{"formula": "Ba9Ge4O", "sg": "I4/m", "xc": "r2SCAN shifted to the HSE06 gap", "static refractive index n(0)": 4.19, "electronic dielectric constant": 17.6, "index of refraction n for 589 nm light": 2.91, "Δn(λ → ∞)": 0.128, "optical anisotropy Δn (589 nm)": 0.443, "direct-transition absorption onset at α = 1 × 10⁴ cm⁻¹ [eV]": 0.59}
{"formula": "C14H14BrNO", "sg": "P-1", "xc": "r2SCAN+rVV10", "hole effective mass along a direction 14° from [110] [m0]": 2.7, "hole effective mass along a direction 19° from [1−1−1] [m0]": 5.2, "effective hole mass along a direction tilted 22° from the normal to the a–b plane [m0]": 8.6}
{"formula": "Ag2ClF", "sg": "Cmce", "xc": "r²SCAN", "average partial charge on silver by Bader partitioning [e]": 0.65, "average partial charge on chlorine by Bader partitioning [e]": -0.55, "average partial charge on fluorine by Bader partitioning [e]": -0.74}
{"formula": "Nb14WIn", "sg": "P4/mmm", "xc": "r²SCAN", "average partial charge on niobium by Bader partitioning [e]": 0.12, "average partial charge on tungsten by Bader partitioning [e]": -0.94, "average partial charge on indium by Bader partitioning [e]": -0.77}
{"formula": "Cs2Se2S", "sg": "Cmc21", "xc": "r2SCAN+rVV10", "formation energy per atom [eV atom⁻¹]": -1.0}
{"formula": "NiCuSn2", "sg": "P21/m", "xc": "r²SCAN", "Fermi-level DOS projected onto Ni 3d orbitals (per eV per Ni atom)": 0.38, "Fermi-level DOS projected onto Cu 3d orbitals (per eV per Cu atom)": 0.096, "Fermi-level DOS projected onto Sn 5s orbitals (per eV per Sn atom)": 0.075, "Fermi-level DOS projected onto Sn 5p orbitals (per eV per Sn atom)": 0.31}
{"formula": "In4Sn3O12", "sg": "P1", "xc": "r2SCAN shifted to the HSE06 gap", "direct-transition absorption onset at α = 1 × 10⁴ cm⁻¹ [eV]": 3.15, "theoretical onset energy in excess of the band gap Eg [eV]": 0.40, "direct-transition absorption onset at α = 10 × 10⁴ cm⁻¹ [eV]": 4.11, "coefficient of direct absorption for 589 nm light [per μm]": 0.00, "η_max of an ideal 0.5 μm thick solar cell (direct transitions only) [%]": 3.9}
{"formula": "Sr2Au3SnGe4", "sg": "P-4m2", "xc": "r²SCAN", "ε2 at 3 eV excluding the intraband (Drude) term": 14, "ε2 at 5 eV excluding the intraband (Drude) term": 5.7}
{"formula": "LaY3Ag4", "sg": "P4/mmm", "xc": "r²SCAN", "DOS(EF) [per eV per atom]": 0.65}
{"formula": "Sn2SiS4", "sg": "P21/c", "observed": "density 3.869 g/cm³ (monoclinic, X-ray density)", "xc": "r2SCAN+rVV10", "modulus of rigidity (G) [GPa]": 11.2, "Young's modulus E [GPa]": 27.7, "ν": 0.23, "ρ [g cm⁻³]": 3.71, "inverse volume compressibility [GPa]": 16.7, "universal anisotropy": 1.0}
{"formula": "La4GaSe2S", "sg": "P2/m", "xc": "r2SCAN+rVV10", "Vzz(Ga) [×10²¹ V/m²]": 4.40, "asymmetry parameter η of the Ga EFG tensor": 0.01, "magnitude of e²qQ/h at the Ga site [MHz]": 18.2, "frequency of the uppermost Ga NQR line [MHz]": 9.10, "Vzz(S) [×10²¹ V/m²]": -1.16, "asymmetry parameter η of the S EFG tensor": 0.54}
{"formula": "Zr5VFe4", "sg": "P4/mmm", "xc": "r²SCAN", "average partial charge on zirconium by Bader partitioning [e]": 1.15, "average partial charge on vanadium by Bader partitioning [e]": -0.57, "average partial charge on iron by Bader partitioning [e]": -1.29}
{"formula": "Ni3Ti3Te2O16", "sg": "Cm", "xc": "r2SCAN+U shifted to the HSE06 gap", "principal refractive index at 589 nm (axis inclined 24° to c)": 2.22, "index of refraction at 25° to the a-axis for a wavelength of 589 nm": 2.63, "nb(589 nm)": 2.76}
{"formula": "SrYAuSe2S", "sg": "Cmcm", "xc": "r²SCAN", "n(Y 4d) per atom summed over filled states": 1.9, "n(Au 5d) per atom summed over filled states": 9.6, "occupied Au 5d band center relative to the valence band maximum [eV]": -3.95, "n(Se 4p) per atom summed over filled states": 4.9, "occupied Se 4p band center relative to the valence band maximum [eV]": -2.51, "n(S 3p) per atom summed over filled states": 5.0}
{"formula": "NiPt5", "sg": "P-62m", "xc": "r²SCAN", "L* value": 86, "a* value": 1, "CIELAB b*": 5, "C* value in CIELAB color space": 5}
{"formula": "Rb2CaMnF6", "sg": "Fm-3m", "xc": "r2SCAN+U", "site-averaged Mn spin moment (incl. induced contributions) [μ_B]": 5}
{"formula": "La3P2Se", "sg": "P-3m1", "xc": "r2SCAN+rVV10", "modulus of rigidity (G) [GPa]": 45.1, "Young's modulus E [GPa]": 113, "ν": 0.25, "ρ [g cm⁻³]": 5.55, "inverse volume compressibility [GPa]": 77.0, "universal anisotropy": 1.0}
{"formula": "Gd5Sn3O", "sg": "I4/mcm", "xc": "r²SCAN", "normalized volume derivative of the magnetic moment, (V/M)(dM/dV)": 0.01, "inverse volume compressibility [GPa]": 67.3}
{"formula": "Fr2NaCmCl6", "sg": "Fm-3m", "xc": "r2SCAN+rVV10", "VB effective density of states at 300 K [cm⁻³]": 3.8e+20, "energy separation to the next valence band of the same spin [eV]": 0.00, "energy separation between the spin-up and spin-down valence-band maxima [eV]": 0.54}
{"formula": "La2AuZn3Al4", "sg": "P-4m2", "xc": "r²SCAN", "Fermi-level DOS projected onto La 5d orbitals (per eV per La atom)": 0.68, "Fermi-level DOS projected onto La 4f orbitals (per eV per La atom)": 0.071, "Fermi-level DOS projected onto Au 5d orbitals (per eV per Au atom)": 0.091, "Fermi-level DOS projected onto Zn 3d orbitals (per eV per Zn atom)": 0.012, "Fermi-level DOS projected onto Al 3p orbitals (per eV per Al atom)": 0.29}
{"formula": "inverse perovskite Tb3InN", "xc": "r²SCAN", "n(N 2p) per atom summed over filled states": 4.1, "centre of gravity of the occupied N 2p states with respect to the Fermi energy [eV]": -3.83}
{"formula": "KNO2", "sg": "P21/c", "xc": "r²SCAN", "C11 [GPa]": 19.9, "C12 [GPa]": 17.1, "C13 [GPa]": 11.1, "C22 [GPa]": 29.7, "C23 [GPa]": 12.8, "C33 [GPa]": 24.0}
{"formula": "RbNpF5", "sg": "C2/c", "xc": "r²SCAN", "mean atomic volume [A^3/atom]": 24}
{"formula": "C16H32O4", "sg": "P-1", "xc": "r2SCAN+rVV10", "n(C 2p) per atom summed over filled states": 3.0, "occupied C 2p band center relative to the valence band maximum [eV]": -3.90, "n(H 1s) per atom summed over filled states": 0.8, "occupied H 1s band center relative to the valence band maximum [eV]": -4.61, "n(O 2p) per atom summed over filled states": 4.4, "occupied O 2p band center relative to the valence band maximum [eV]": -2.87}